crystal; space group; method; average Li Bader charge [e]; average Pa Bader charge [e]; average Ru Bader charge [e]; average O Bader charge [e]
Li2PaRuO6; R-3; r²SCAN; 0.90; 3.00; 2.19; -1.17